First-principles data

With PET-MAD-S 1.6 (machine-learned potential), we obtain for tetragonal Ni2CaP2 [I4/mmm] a softest optical mode frequency at q = 0 (negative if unstable) of 122.3 cm⁻¹.
With DFT-PBE, we obtain for tetragonal ordered Sn0.5Ge0.5S [P4/mmm] a softest optical mode frequency at q = 0 (negative if unstable) of -168.7 cm⁻¹.
With MACE-MPA-0 (machine-learned potential), we obtain for orthorhombic Zr3SrBa2O9 [Cmmm] a softest optical mode frequency at q = 0 (negative if unstable) of -65.89 cm⁻¹.
Calculations on rhombohedral W3Hf3Sb2 [R32] with PET-MAD-S 1.6 (machine-learned potential) yield a softest optical mode frequency at q = 0 (negative if unstable) of 77.04 cm⁻¹.
With DFT-PBEsol, we obtain for L12 Co3Ti a softest optical mode frequency at q = 0 (negative if unstable) of 189.1 cm⁻¹.
With PET-OMat-S (machine-learned potential), we obtain for RuFe [R-3m] (remark: not the ground state) a softest optical mode frequency at q = 0 (negative if unstable) of 108.9 cm⁻¹.
Calculations on trigonal NiFe2Mo2Si4 [P3m1] with MACE-MPA-0 (machine-learned potential) yield a softest optical mode frequency at q = 0 (negative if unstable) of 62.45 cm⁻¹.
Calculations on orthorhombic LuGaO3 [Imm2] with DFT-PBEsol yield a softest optical mode frequency at q = 0 (negative if unstable) of -108.5 cm⁻¹.
With SevenNet-l3i5 (machine-learned potential), we obtain for orthorhombic Ta3SbSe10 [Pmm2] a softest optical mode frequency at q = 0 (negative if unstable) of -137.1 cm⁻¹.
With PET-OMat-S (machine-learned potential), we obtain for trigonal CdMnTe2 [P-3m1] a softest optical mode frequency at q = 0 (negative if unstable) of 57.90 cm⁻¹.
Calculations on tetragonal TiSnO2S [P4/mmm] with SevenNet-0 (machine-learned potential) yield a softest optical mode frequency at q = 0 (negative if unstable) of -314.4 cm⁻¹.
With PET-OMAD-S (machine-learned potential), we obtain for orthorhombic Ge5Si [Imm2] (+1.5% biaxial strain in the (001) plane) a softest optical mode frequency at q = 0 (negative if unstable) of 78.52 cm⁻¹.
With r2SCAN+rVV10, we obtain for trigonal PtSeTe [P3m1] (at 1 GPa) a softest optical mode frequency at q = 0 (negative if unstable) of 130.8 cm⁻¹.
Calculations on monoclinic NaHMn2O5 [Cm] with SevenNet-0 (machine-learned potential) (remark: not the ground state) yield a softest optical mode frequency at q = 0 (negative if unstable) of 33.92 cm⁻¹.
With PET-MAD-S 1.6 (machine-learned potential), we obtain for alpha-titanium [P63/mmc] (+2.4% biaxial strain in the (0001) plane, other dimensions held) a softest optical mode frequency at q = 0 (negative if unstable) of 118.4 cm⁻¹.
With MACE-MPA-0 (machine-learned potential), we obtain for rhombohedral AlFeO3 [R32] (remark: not the ground state) a softest optical mode frequency at q = 0 (negative if unstable) of 146.2 cm⁻¹.
Calculations on a nanosheet of BiSbI6 (-0.8% biaxial strain in its plane) with SevenNet-l3i5+D3(BJ) (machine-learned potential) yield a softest optical mode frequency at q = 0 (negative if unstable) of 29.12 cm⁻¹.
Calculations on hexagonal nickel(II) sulfide (+2% uniaxial strain along [1-100]) with DFT (LDA) yield a softest optical mode frequency at q = 0 (negative if unstable) of 85.44 cm⁻¹.
Calculations on hexagonal ZrSeTe [P63mc] with PBE+D3(BJ) yield a softest optical mode frequency at q = 0 (negative if unstable) of 18.52 cm⁻¹.
Calculations on tetragonal MoHfK2O6 [P4/mmm] with PET-OMat-S (machine-learned potential) yield a softest optical mode frequency at q = 0 (negative if unstable) of -270.7 cm⁻¹.
With DFT-PBEsol, we obtain for trigonal Hf2As2S [P-3m1] a softest optical mode frequency at q = 0 (negative if unstable) of 41.73 cm⁻¹.
With GFN1-xTB (tight binding), we obtain for rhombohedral Al2GaIn4P7 [R3m] a softest optical mode frequency at q = 0 (negative if unstable) of 29.88 cm⁻¹.
Calculations on hexagonal ordered W0.5Mo0.5S2 [P-6m2] with optB88-vdW yield a softest optical mode frequency at q = 0 (negative if unstable) of 27.76 cm⁻¹.
With DFT-PBEsol, we obtain for tetragonal niobium phosphide [I41md] (-2% biaxial strain in the (110) plane) a softest optical mode frequency at q = 0 (negative if unstable) of 192.3 cm⁻¹.
With PET-OMAD-S+D3(BJ) (machine-learned potential), we obtain for rhombohedral BiSbSeTe2 [R3m] (+1.5% biaxial strain in the (0001) plane) a softest optical mode frequency at q = 0 (negative if unstable) of 50.32 cm⁻¹.
With DFT-PBEsol, we obtain for 2H-gallium antimonide (+1.12% shear strain between [1-100] and [11-20]) a softest optical mode frequency at q = 0 (negative if unstable) of 35.62 cm⁻¹.
With PET-OMat-S (machine-learned potential), we obtain for Pd3Ni3GeSi2 [P-6] a softest optical mode frequency at q = 0 (negative if unstable) of 104.6 cm⁻¹.
Calculations on trigonal magnesium silicon nitride [P3m1] with vdW-DF-C09 yield a softest optical mode frequency at q = 0 (negative if unstable) of 202.1 cm⁻¹.
Calculations on trigonal HfSSe [P3m1] (-4.5% uniaxial strain along [0001]) with MACE-MPA-0+D3(BJ) (machine-learned potential) yield a softest optical mode frequency at q = 0 (negative if unstable) of 131.6 cm⁻¹.
Calculations on cubic IrSi2 [Fm-3m] (-2.4% uniaxial strain along [001]) with optB88-vdW yield a softest optical mode frequency at q = 0 (negative if unstable) of 241.2 cm⁻¹.
With DFT (LDA), we obtain for w-BN [P63mc] (+3% biaxial strain in the (0001) plane, other dimensions held) a softest optical mode frequency at q = 0 (negative if unstable) of 471.3 cm⁻¹ and an orientationally averaged electronic relative permittivity εr,∞ of 4.625. In the lab, unstrained BN (phase not stated) shows an electronic permittivity of 4.5 (optical dielectric constant).
Calculations on rhombohedral Nb2Ti3N5 [R-3m] with MACE-MPA-0 (machine-learned potential) yield a softest optical mode frequency at q = 0 (negative if unstable) of 100.0 cm⁻¹.